Simulation summary

compound  space group  case  functional  remark  result
C  #227  Sc_C at the (111) intrinsic stacking fault, net charge -1 e  PBEsol on rescaled r2SCAN geometries (VASP)  not checked against measurements  E_seg at the site nearest the fault plane, negative for binding -0.937 eV
Sc-terminated ScSi(010) surface with one Sc atom at 2.6 Å depth replaced by As  -  axes c < a < b  BEEF-vdW on rescaled rev-vdW-DF2 geometries  the same calculation in rev-vdW-DF2 missed its lab check on pure metals  E_subst for As replacing Sc, with μ(As) = E(AsH3, gas) − (3/2)E(H2, gas) and μ(Sc) = E(solid Sc) per atom 2.07 eV; energy of the impurity at this site relative to the same kind of site 4.8 Å deep (negative means more stable here) -0.19 eV
Nb(110) with 0.8 F per nm² on its terrace  -  etch step *NbOF2 + *F → NbOF3(g) (the Nb is an adatom, and takes F from the terrace), 1.23 nm² cell  r2SCAN+rVV10  not checked against measurements  energy change on desorption of the gaseous product 3.45 eV; energy to desorb the gaseous product from its lowest-energy adsorbed form found 3.65 eV
CaMgSi2O6 in the amorphous state  -  reaction Mg-O + H2O → Mg-OH + H-O of one molecule with one Mg-O bond, at one 2.01 Å bond picked as typical, with the attacked Mg bonded to 6 O, and the leaving O to 1 Si, 2 Mg and 1 Ca at angles of 100°, 110° and 126° to the bond  PBE0-D3(BJ) on r2SCAN+rVV10 geometries  not checked against measurements; a learned potential made the glass; other bonds change too; the search is unsure in glasses with a metal  insertion energy of the intact molecule from the gas phase to a site beside the bond in the empty glass 0.09 eV
Cl⁻ + Pt channel in DEA to gaseous PtCl  -  -  r2SCAN-D4//ωB97X-D3(BJ)  not checked against measurements; a ground state's spin is unsure  0 K thermochemical limit for the reaction -0.17 eV
gas-phase ion-pair formation e⁻ + Ru(OMe)3 → Ru(OMe)2⁻ + OCH3⁺ (rearranged) + e⁻  -  -  B2GP-PLYP-D3(BJ)//ωB97X-D3(BJ)  not checked against measurements  0 K thermochemical limit for the reaction 8.58 eV
t-phase (P42/nmc) Hf0.5Zr0.5O2 with Gd and Ce dopants on 6.25% and 3.12% of the cation sites and compensating vacancies on 1.56% of the O sublattice  -  no applied stress, one SQS realization with cell contents Zr15Hf14Gd2CeO63  r2SCAN+rVV10  -  average Bader charge per Gd atom 2.22 e; average Bader charge per Hf atom 2.73 e; average Bader charge per Zr atom 2.70 e; average Bader charge per Ce atom 2.42 e; average Bader charge per O atom -1.36 e
polar orthorhombic (Pca21) ZrO2 with Se on 1.56% of the anion sites  -  Zr32O63Se periodic cell, no epitaxial constraint, relaxed lattice  DFT (LDA)  not checked against measurements  arithmetic mean of the Voigt and Reuss bulk moduli 217 GPa; GH 104 GPa
CH2OH* → CH2* + OH* on the N-terminated ε-TaN(10-11) surface  -  -  rev-vdW-DF2  -  length of the breaking C-O bond in the transition state 1.94 Å; magnitude of the TS imaginary frequency with the slab atoms held fixed 458 cm⁻¹; q_Bader(ads) at the TS -0.72 e; ZPE correction to Ea,fwd -0.09 eV
Mn solute at the Σ9 (111)/(-1-15)[1-10] asymmetric tilt GB in fcc Cu  -  1.00 nm² per solute atom  DFT-PBEsol  the same calculation in r2SCAN missed its lab check  minimum segregation energy over all sites, relative to a substitutional site in bulk Cu (negative if bound) -0.17 eV
Pt(MeCp)Me3 adsorbed on β-Si3N4(0001) with 6.0 OH and 6.0 NH per nm²  -  0.67 intact molecules per nm²  HSE06-D3//r2SCAN+rVV10  not checked against measurements; the surface is metastable, as it has a lower form  energy of adsorption, negative when adsorption is favorable -0.72 eV
the gas-phase reaction SiH3(CH2SiMe3) → SiH3 + CH2SiMe3  -  -  ωB97M-V//PBE0-D3(BJ)  -  BDE_298 375.0 kJ mol⁻¹; Gibbs free energy change of the reaction at 298 K and 1 bar 322 kJ mol⁻¹; Gibbs free energy change of the reaction at 500 K and 1 bar 285 kJ mol⁻¹; Gibbs free energy change of the reaction at 700 K and 1 bar 249 kJ mol⁻¹